Computed values

With r²SCAN+rVV10, we obtain for a single Zr adatom on bare ZrN(100) (remark: the program warned about an electronic state) a nearest-neighbour distance to N at the saddle point for the most facile hop of 2.16 Å, a saddle-point height over the outermost atom of the clean surface, lowest-energy hopping path of 1.84 Å, a q_Bader at the saddle point of the easiest hop of 0.53 e and an adatom local spin magnetic moment, magnitude, by Hirshfeld analysis at the saddle of the minimum-barrier hop of 0.00 Bohr magnetons.